Relaxed structures from a DFT study of Al on Zn's site next to Na on Zn's site in ZnO (P63mc)

They can include metastable forms and reference structures, such as a clean host or a free molecule. Learned potentials proposed many of the starting structures, and made any amorphous part.

A periodic cell (AlNaO70Zn68), relaxed in HSE06:
140
Lattice="0 11.2562 -5.221 8.1234 -8.4421 -5.221 -8.1234 -8.4421 -5.221" pbc="T T T"
O -0.004 -9.39 -13.671
O -0.006 -3.739 -13.671
Zn -1.62 -4.696 -13.058
Zn -3.256 -1.882 -13.06
Zn 0.005 -1.872 -13.061
Zn 3.259 -1.877 -13.056
Zn -0.001 -7.506 -13.04
Zn 1.617 -4.688 -13.043
O -0.018 -13.096 -11.063
O -1.632 -10.315 -11.065
O 1.633 -10.323 -11.066
O -3.258 -7.498 -11.072
O 3.284 -7.514 -11.069
O -1.621 -4.696 -11.064
O -3.231 -1.894 -11.074
O 3.248 -1.879 -11.071
O -0.013 -1.847 -11.069
O -4.561 0.926 -11.076
O 1.598 0.934 -11.072
O 4.825 0.935 -11.067
O -0.016 -7.521 -11.031
O 1.623 -4.661 -11.04
O -1.712 1.033 -11.009
Zn 1.637 -12.21 -10.457
Zn 1.631 -6.565 -10.5
Zn -3.249 -3.767 -10.45
Zn -4.845 -0.936 -10.451
Zn -1.636 -0.939 -10.451
Na -6.508 1.859 -10.465
Al -3.21 1.854 -10.457
Zn 0.001 -14.992 -10.447
Zn -1.636 -12.184 -10.43
Zn 0.003 -9.395 -10.439
Zn -1.63 -6.571 -10.437
Zn 3.262 -3.753 -10.445
Zn -0.007 -3.737 -10.446
Zn 1.633 -0.942 -10.444
Zn 4.88 -0.937 -10.449
Zn 0.023 1.902 -10.44
Zn 3.228 1.88 -10.443
Zn 6.482 1.859 -10.448
O -3.235 1.87 -8.656
O 1.633 -12.201 -8.465
O -3.24 -9.375 -8.473
O 3.249 -9.382 -8.459
O -4.855 -6.567 -8.462
O 1.63 -6.566 -8.487
O -6.497 -3.753 -8.454
O -3.25 -3.753 -8.465
O 6.492 -3.76 -8.457
O -0.008 -3.745 -8.456
O 3.259 -3.75 -8.458
O -4.864 -0.936 -8.466
O -1.628 -0.928 -8.472
O 1.622 -0.937 -8.459
O 4.871 -0.939 -8.457
O 0 1.883 -8.463
O 3.236 1.878 -8.456
O 6.492 1.874 -8.452
O -4.862 4.687 -8.462
O -1.63 4.673 -8.474
O 1.624 4.698 -8.464
O 4.871 4.688 -8.455
O -1.63 -12.176 -8.431
O -0.002 -9.391 -8.438
O -1.637 -6.575 -8.436
O 4.876 -6.563 -8.443
O -6.494 1.878 -8.257
Zn 0.015 -7.499 -7.86
Zn 1.628 -4.693 -7.861
Zn -1.614 0.938 -7.853
Zn -3.253 3.749 -7.851
Zn -4.858 -10.316 -7.828
Zn -1.63 -10.306 -7.844
Zn 1.635 -10.328 -7.841
Zn 4.883 -10.311 -7.825
Zn -3.257 -7.515 -7.846
Zn 3.244 -7.504 -7.84
Zn -4.874 -4.694 -7.831
Zn -1.629 -4.689 -7.843
Zn 4.874 -4.69 -7.813
Zn -6.499 -1.871 -7.835
Zn -3.249 -1.883 -7.84
Zn 0.001 -1.872 -7.834
Zn 3.248 -1.875 -7.832
Zn 6.496 -1.882 -7.834
Zn -4.886 0.932 -7.834
Zn 1.625 0.933 -7.824
Zn 4.871 0.94 -7.84
Zn 0.007 3.763 -7.832
Zn 3.246 3.754 -7.835
Zn -1.622 6.56 -7.829
Zn 1.615 6.576 -7.831
O 0.001 -7.5 -5.864
O 3.238 -7.502 -5.851
O -6.498 -7.321 -5.912
O -1.638 -4.722 -5.855
O 1.622 -4.687 -5.87
O -3.241 -1.875 -5.86
O -0.004 -1.876 -5.851
O -1.632 0.952 -5.889
O -3.254 3.721 -5.88
O 0.007 3.759 -5.854
O -1.652 6.516 -5.852
O -0.178 9.27 -5.919
O -3.237 -7.691 -5.793
O 6.492 -7.503 -5.838
O -4.835 -4.687 -5.847
O 4.866 -4.688 -5.829
O 3.24 -1.873 -5.844
O 1.618 0.93 -5.841
O 3.24 3.755 -5.849
O 1.641 6.591 -5.842
Zn -4.892 -6.563 -5.221
Zn -1.616 -6.58 -5.228
Zn 1.626 -6.552 -5.229
Zn 4.871 -6.573 -5.222
Zn -0.007 -3.761 -5.245
Zn -3.234 -3.739 -5.214
Zn 3.237 -3.749 -5.221
Zn -4.867 -0.944 -5.223
Zn -1.626 -0.924 -5.238
Zn 1.618 -0.944 -5.196
Zn 4.869 -0.932 -5.242
Zn -3.244 1.868 -5.194
Zn -0.004 1.882 -5.235
Zn 3.243 1.878 -5.226
Zn -1.636 4.662 -5.218
Zn 1.625 4.708 -5.218
Zn -0.033 7.49 -5.222
O -0.006 -3.776 -3.271
O -1.639 -0.922 -3.268
O -0.017 1.884 -3.263
O -3.241 -3.749 -3.233
O 3.245 -3.747 -3.231
O 1.63 -0.949 -3.205
Zn -0.029 -1.894 -2.615
Zn -1.618 0.936 -2.598
Zn 1.613 0.954 -2.61
Zn -0.002 3.749 -2.604

A periodic cell (AlNaO70Zn68), relaxed in DD-r2SCAN (23.1% exact exchange):
140
Lattice="0 11.1744 -5.1763 8.0644 -8.3808 -5.1763 -8.0644 -8.3808 -5.1763" pbc="T T T"
O -0.004 -9.324 -13.55
O -0.007 -3.711 -13.55
Zn -0.001 -7.452 -12.93
Zn -1.609 -4.662 -12.945
Zn 1.607 -4.651 -12.935
Zn -3.234 -1.868 -12.948
Zn 0.006 -1.857 -12.949
Zn 3.238 -1.863 -12.944
O -0.019 -13.002 -10.963
O -1.62 -10.241 -10.965
O 1.623 -10.25 -10.968
O 3.262 -7.459 -10.973
O -3.235 -7.443 -10.974
O -1.609 -4.661 -10.966
O -3.209 -1.879 -10.977
O 3.228 -1.865 -10.974
O -0.011 -1.832 -10.972
O -4.531 0.919 -10.98
O 1.587 0.927 -10.977
O 4.79 0.93 -10.969
O -0.015 -7.467 -10.936
O 1.613 -4.626 -10.946
O -1.699 1.026 -10.914
Zn 0 -14.885 -10.355
Zn 1.627 -12.124 -10.368
Zn 1.62 -6.516 -10.415
Zn -3.226 -3.739 -10.362
Zn -0.006 -3.709 -10.359
Zn 3.24 -3.726 -10.356
Zn -4.815 -0.93 -10.362
Zn -1.623 -0.929 -10.365
Zn 1.623 -0.936 -10.355
Zn 4.847 -0.929 -10.359
Na -6.462 1.843 -10.379
Al -3.189 1.843 -10.366
Zn 6.434 1.848 -10.355
Zn 0.024 1.887 -10.353
Zn 3.203 1.867 -10.353
Zn -1.625 -12.096 -10.337
Zn 0.004 -9.328 -10.35
Zn -1.618 -6.523 -10.348
O -3.211 1.857 -8.576
O -1.618 -12.088 -8.354
O 1.623 -12.113 -8.391
O -3.217 -9.306 -8.397
O -0.001 -9.323 -8.364
O 3.228 -9.313 -8.385
O -4.821 -6.52 -8.388
O -1.624 -6.527 -8.362
O 1.619 -6.518 -8.417
O 4.841 -6.515 -8.365
O -6.45 -3.726 -8.378
O -3.227 -3.726 -8.392
O -0.007 -3.717 -8.384
O 3.236 -3.722 -8.384
O 6.445 -3.734 -8.38
O -4.829 -0.929 -8.392
O -1.616 -0.92 -8.4
O 1.611 -0.929 -8.386
O 4.836 -0.932 -8.382
O 0 1.87 -8.389
O 3.212 1.865 -8.381
O 6.443 1.86 -8.375
O -1.619 4.639 -8.401
O -4.824 4.653 -8.387
O 1.611 4.664 -8.391
O 4.835 4.653 -8.38
O -6.446 1.865 -8.187
Zn 1.625 -10.253 -7.776
Zn -4.825 -10.241 -7.761
Zn -1.618 -10.23 -7.775
Zn 4.849 -10.236 -7.756
Zn -3.234 -7.458 -7.778
Zn 0.016 -7.444 -7.795
Zn 3.22 -7.449 -7.773
Zn -4.839 -4.659 -7.764
Zn -1.617 -4.654 -7.779
Zn 1.616 -4.659 -7.797
Zn -6.45 -1.857 -7.766
Zn -3.225 -1.87 -7.775
Zn 0 -1.857 -7.77
Zn 3.225 -1.862 -7.765
Zn 6.448 -1.869 -7.764
Zn -4.846 0.926 -7.768
Zn -1.604 0.932 -7.784
Zn 1.612 0.927 -7.758
Zn 4.833 0.933 -7.772
Zn -3.228 3.72 -7.779
Zn 0.006 3.736 -7.765
Zn 3.221 3.727 -7.768
Zn -1.609 6.511 -7.762
Zn 1.602 6.528 -7.764
Zn 4.838 -4.655 -7.743
O -6.449 -7.268 -5.858
O -0.179 9.2 -5.866
O 0.001 -7.445 -5.814
O 3.213 -7.447 -5.799
O 6.444 -7.448 -5.783
O -4.797 -4.652 -5.794
O -1.626 -4.686 -5.806
O 1.61 -4.653 -5.821
O 4.83 -4.653 -5.774
O -3.216 -1.86 -5.81
O -0.004 -1.861 -5.801
O 3.216 -1.859 -5.791
O -1.62 0.946 -5.835
O 1.606 0.923 -5.789
O -3.229 3.692 -5.825
O 0.006 3.732 -5.802
O 3.215 3.728 -5.797
O -1.639 6.467 -5.799
O 1.627 6.541 -5.791
O -3.213 -7.631 -5.743
Zn -4.849 -6.516 -5.177
Zn -1.606 -6.53 -5.186
Zn 1.612 -6.503 -5.185
Zn 4.833 -6.525 -5.176
Zn -3.208 -3.709 -5.169
Zn -0.008 -3.733 -5.203
Zn 3.212 -3.722 -5.176
Zn -4.83 -0.937 -5.178
Zn -1.614 -0.916 -5.194
Zn 1.606 -0.937 -5.153
Zn 4.833 -0.924 -5.195
Zn -0.004 1.868 -5.189
Zn 3.218 1.865 -5.182
Zn -1.623 4.626 -5.17
Zn 1.612 4.673 -5.172
Zn -0.033 7.432 -5.174
Zn -3.22 1.853 -5.145
O -3.215 -3.72 -3.203
O -0.007 -3.749 -3.244
O 3.22 -3.72 -3.202
O -1.626 -0.914 -3.238
O 1.616 -0.942 -3.177
O -0.017 1.871 -3.232
Zn -0.029 -1.88 -2.595
Zn -1.605 0.928 -2.573
Zn 1.6 0.945 -2.589
Zn -0.001 3.721 -2.578
